Computed values

clean W(110), Hf atom (in Br4Hf; bonded to 4 Br, and to 4 W of the surface) of reacted HfBr4 (split into Br2Hf (on W) and 2 × Br (on W)), coverage 0.88 per nm² by r2SCAN+rVV10 (remark: other products may be lower) -> shortest bond length Hf-Br 2.59 Å, longest bond length Hf-Br 3.23 Å, shortest bond length Hf-W (to the surface) 2.75 Å, longest bond length Hf-W (to the surface) 3.10 Å, height above the adsorbate-free surface's top heavy atom 2.2 Å